Calculated properties

- ordered Cd<sub>0.8</sub>Hg<sub>0.2</sub>Te (space group I-4m2): rev-vdW-DF2 mean electron mass 0.03 electron masses
- ordered Ga<sub>0.5</sub>Al<sub>0.5</sub>As (space group P3m1), neutral aluminum vacancy (site 2 of 3), supercell size: 48 atoms, reference: pure elements: LDA (remark: doubtful: it includes the strain energy of another functional's geometry) defect formation energy 4.02 eV
- AgCu<sub>19</sub> (space group P-1), neutral copper vacancy (site 3 of 10), 40-atom cell, Ag-rich growth conditions: PET-MAD-S 1.6 (machine-learned potential) defect formation energy 1.27 eV
- Ag<sub>2</sub>GeSTe<sub>2</sub> (space group Cmc2<sub>1</sub>), (100) facet, 13.0 Å thick film: HSEsol calculated smallest direct gap 1.145 eV